Simulation summary

| crystal | space group | theory | ΔHf [eV per atom] |
|---|---|---|---|
| cristobalite-type BPO4 | I-4 | DFT-r2SCAN | -2.48 |